First-principles data

Calculations on InMe3 adsorbed on bare β-Si3N4(10-10) (coverage 0.76 per nm², reacted: split into InCH3 (on N) and 2 × CH3 (on Si), 2 In-C bonds opened) with r2SCAN+rVV10 (remark: not checked against measurements) yield a reactive chemisorption energy, gas-phase reference (negative = exothermic) of -7.38 eV.